According to RPBE, Ag substituting for Si at the (011) twin boundary in C54 TiSi2 (0.88 solute atoms per nm², with a the shortest axis and c the longest) (remark: not checked against measurements) has a ΔE_seg, most stable site, referenced to the like site in bulk TiSi₂ (negative for binding) of -0.33 eV.